{"compound": "reaction Ru(CH2CHCHCH2)(PhEt)* → Ru(PhEt)* + CH2CHCHCH2* on Ru(0001) precovered with 7.5 NH per nm²", "system": "1.59 nm² cell, PhEt: ethylbenzene", "method": "harmonic transition-state theory on rev-vdW-DF2", "remark": "this method missed its lab check on clean surfaces' barriers; a lower path may have been missed; only an estimate, as no saddle converged; may be too fast, as any rise to the separated fragments isn't counted", "log10 of the forward rate constant in s⁻¹ (200 °C)": 0.0, "log10 of the forward rate constant in s⁻¹ (300 °C)": 2.8, "log10 of the forward rate constant in s⁻¹ (400 °C)": 4.8, "log10 of the reaction probability per collision from the gas (300 °C, if the layer doesn't block it)": -6.9}
{"compound": "the reaction Mo((CH3)3CN)2(N(CH3)2)2* + H* → Mo((CH3)3CN)2(N(CH3)2)* + HN(CH3)2* on Mo(321)", "method": "harmonic transition-state theory on optB88-vdW//rev-vdW-DF2", "remark": "the same calculation in rev-vdW-DF2 missed its lab check on barriers; only an estimate, as no saddle converged", "log10 of the forward rate constant in s⁻¹ (200 °C, per site at unit coverages)": -5.6, "log10 of the forward rate constant in s⁻¹ (300 °C, per site at unit coverages)": -2.5, "log10 of the forward rate constant in s⁻¹ (400 °C, per site at unit coverages)": -0.4, "log10 of the backward rate constant in s⁻¹ (300 °C, per site at unit coverages)": -13.6}